Calculated properties

[r2SCAN] LaGe2 (lanthanum digermanide) [Cmcm, #63]: V/N = 25 Å^3/atom
[r2SCAN+rVV10] LiGaTe2 (lithium gallium telluride) [Pna2_1, #33]: V/N = 30 Å^3/atom
[r2SCAN] LiZr4Zn7 [P2/m, #10]: V/N = 17 Å^3/atom
[r2SCAN] MgCuAl2GeAs3S2 [C222, #21]: V/N = 22 Å^3/atom
[rev-vdW-DF2] MgCd3Sb8Si2Br16 [P3m1]: V/N = 33 Å^3/atom
[r2SCAN+rVV10] Ga2Al2Sb3As [P-4m2]: V/N = 27 Å^3/atom
[HSE06] Sb2O4(SO4) [P2/c, #13]: V/N = 14 Å^3/atom
[r2SCAN] Mo5P6 [P-6m2, #187]: V/N = 15 Å^3/atom
[r2SCAN] ScNbFeAl3 [P6_3mc, #186]: V/N = 16 Å^3/atom
[r2SCAN] Lu2Mg3O6 [Fddd, #70]: V/N = 12 Å^3/atom
[r2SCAN+rVV10] Zr3C2 [P-3m1, #164], spin polarisation off: V/N = 16 Å^3/atom
[r2SCAN] HfNiH3 [Cmcm, #63]: V/N = 8 Å^3/atom